Simulation summary

compound  symmetry  system  lab value  method  remark  result
Ta5Rh  Cmmm  +3% uniaxial strain along [100]  -  BEEF-vdW  doubtful: the average over energy may be far from the value at the Fermi level itself, and can even change the other way  density of states within about 0.2 eV of the Fermi energy 0.756 states/eV per atom
lanthanum bismuthide  P4/mmm, #123  at 1.5 GPa  -  HSE06  -  density of states within about 0.2 eV of the Fermi energy 0.461 states/eV per atom
CaAgAs  I4_1md, #109  -  -  LDA  -  density of states within about 0.2 eV of the Fermi energy 0.310 states/eV per atom; relative energy E_rel (reference: P63mc structure) 109.0 meV atom⁻¹
ScAgZnAl  F-43m, #216  -  -  PBEsol  -  density of states within about 0.2 eV of the Fermi energy 0.305 states/eV per atom; average electron speed at the Fermi level 7.863 10⁵ m/s; shear modulus (VRH average) 37.66 GPa; polycrystalline Young's modulus (Hill) 100.4 GPa; elastic stiffness coefficient c11 124.1 GPa; elastic stiffness coefficient c12 88.83 GPa
VCo3Pd2  C2/m  on the lattice of VCo3Ni2  -  N12  -  density of states within about 0.2 eV of the Fermi energy 1.166 states/eV per atom; degree of spin polarisation around E_F 0.66 %; largest single-site spin moment (m_max) 0.174 μ_B
3C-silver  -  +1.5% biaxial strain in (110), no Poisson relaxation  -  WC  -  density of states within about 0.2 eV of the Fermi energy 0.276 states/eV per atom; average electron speed at the Fermi level 13.88 10⁵ m/s
Lu3PBi2  P-3m1, #164  -  -  LDA  -  density of states within about 0.2 eV of the Fermi energy 0.228 states/eV per atom
FeCo3Pt  P2_1/m, #11  at 12 GPa  -  PBEsol  -  density of states within about 0.2 eV of the Fermi energy 0.982 states/eV per atom; largest single-site spin moment (m_max) 2.521 μ_B
NbVRu3Si2  R3m  +2% biaxial strain in the (0001) plane  -  PBEsol  -  density of states within about 0.2 eV of the Fermi energy 0.116 states/eV per atom; total energy per atom referenced to zero strain 14.33 meV atom⁻¹; mean in-plane stress σ_∥ (positive = tensile) 7.892 GPa
Hf2NbTe6  C2/m, #12  -  -  AM05  -  density of states within about 0.2 eV of the Fermi energy 0.506 states/eV per atom
Au5In  P2/m  -  -  r²SCAN+rVV10  -  density of states within about 0.2 eV of the Fermi energy 0.286 states/eV per atom
V3C  Pmmn, #59  -  -  AM05  -  density of states within about 0.2 eV of the Fermi energy 0.601 states/eV per atom
Ce2S2Te  I4/mmm, #139  -  -  PBEsol  -  density of states within about 0.2 eV of the Fermi energy 3.263 states/eV per atom; degree of spin polarisation around E_F 99.21 %; largest single-site spin moment (m_max) 0.917 μ_B
UFeSn  P-62m  -  -  r2SCAN  doubtful  density of states within about 0.2 eV of the Fermi energy 1.194 states/eV per atom; degree of spin polarisation around E_F 79.96 %; largest single-site spin moment (m_max) 2.731 μ_B
ScCuAl4Ge2  R-3m, #166  shear strain of +3.6% between the [0001] and [11-20] directions  -  AM05  -  density of states within about 0.2 eV of the Fermi energy 0.202 states/eV per atom
LiNbPt2  P4/mmm, #123  +1% isotropic strain within the (001) plane  -  HSE06  -  density of states within about 0.2 eV of the Fermi energy 0.414 states/eV per atom; average electron speed at the Fermi level 8.091 10⁵ m/s
Sc3RuIr2Al3  P-62m, #189  -3.6% [0001] uniaxial strain  -  LDA  -  density of states within about 0.2 eV of the Fermi energy 0.760 states/eV per atom; total energy per atom referenced to zero strain 8.791 meV atom⁻¹; uniaxial normal stress (compression negative) -5.130 GPa
Y3AgCd2  P-3m1  -  -  TM  -  density of states within about 0.2 eV of the Fermi energy 1.013 states/eV per atom
Mg3TiRh4  P4/mmm, #123  -  -  r2SCAN  -  density of states within about 0.2 eV of the Fermi energy 0.363 states/eV per atom
nickel monoaluminide  P2_13, #198  -  -  r2SCAN  -  density of states within about 0.2 eV of the Fermi energy 0.334 states/eV per atom; ΔE relative to the CsCl-type structure 37.73 meV atom⁻¹
CoFe  C2/m, #12  -  CoFe (Pm-3m): ordered moment 2.9 μB (for Fe)  optB86b-vdW+SOC  -  density of states within about 0.2 eV of the Fermi energy 1.807 states/eV per atom; largest single-site spin moment (m_max) 0.424 μ_B; maximum absolute m_orb over all atomic sites 0.011 μ_B
NaUO4  R-3m, #166  +1.2% isotropic strain within the (0001) plane  -  PBEsol  -  density of states within about 0.2 eV of the Fermi energy 0.408 states/eV per atom; total energy per atom referenced to zero strain 3.620 meV atom⁻¹; mean in-plane stress σ_∥ (positive = tensile) 3.488 GPa
LaMn2In2B  P4/mmm, #123  -  -  BEEF-vdW  -  density of states within about 0.2 eV of the Fermi energy 0.649 states/eV per atom; degree of spin polarisation around E_F 35.51 %; largest single-site spin moment (m_max) 2.688 μ_B
YSi3  Cmcm, #63  at 2 GPa  -  PBEsol  -  density of states within about 0.2 eV of the Fermi energy 0.316 states/eV per atom; shear modulus (VRH average) 67.22 GPa; polycrystalline Young's modulus (Hill) 165.8 GPa; isotropic Poisson ratio (VRH) 0.233; longitudinal wave velocity of the polycrystalline aggregate 6.962 km s⁻¹; transverse sound velocity v_t of the polycrystalline aggregate 4.106 km s⁻¹
molybdenum mononitride  Pnma, #62  -0.8% [001] uniaxial strain  -  PBEsol  -  density of states within about 0.2 eV of the Fermi energy 0.417 states/eV per atom; total energy per atom referenced to zero strain 0.856 meV atom⁻¹; uniaxial normal stress (compression negative) -3.604 GPa
MgNiGa5  P4/mmm, #123  -  -  PBEsol  -  density of states within about 0.2 eV of the Fermi energy 0.383 states/eV per atom; shear modulus (VRH average) 13.52 GPa; polycrystalline Young's modulus (Hill) 38.28 GPa; elastic stiffness coefficient c11 124.8 GPa; elastic stiffness coefficient c12 54.75 GPa; elastic stiffness coefficient c13 56.85 GPa
Rb2Sc2Bi2Se  I4/mmm  -  -  r2SCAN  -  density of states within about 0.2 eV of the Fermi energy 0.212 states/eV per atom
Ta2VWN4  P3m1, #156  -1.2% isotropic strain within the (0001) plane  -  MVS  -  density of states within about 0.2 eV of the Fermi energy 0.228 states/eV per atom
CuSn2  Fm-3m  -  -  v2-sregTM  doubtful  density of states within about 0.2 eV of the Fermi energy 0.477 states/eV per atom; average electron speed at the Fermi level 10.95 10⁵ m/s
TaMoRh8  Cmmm, #65  +2% isotropic strain within the (001) plane  -  r2SCAN  -  density of states within about 0.2 eV of the Fermi energy 1.071 states/eV per atom; total energy per atom referenced to zero strain 11.98 meV atom⁻¹; mean in-plane stress σ_∥ (positive = tensile) 6.468 GPa
PuIr3B2  P6/mmm, #191  -  -  PBEsol+SOC  -  density of states within about 0.2 eV of the Fermi energy 0.943 states/eV per atom; largest single-site spin moment (m_max) 4.752 μ_B; maximum absolute m_orb over all atomic sites 2.947 μ_B
Ti6IrBi  Pm-3, #200  at 3 GPa  -  vdW-DF-C09  -  density of states within about 0.2 eV of the Fermi energy 1.117 states/eV per atom